Computed values

Ruddlesden-Popper Ba2ZrO4 (space group I4/mmm), (100) face, slab thickness = 8.3 Å / r2SCAN+D3(BJ)-ATM / electron affinity 0.68 eV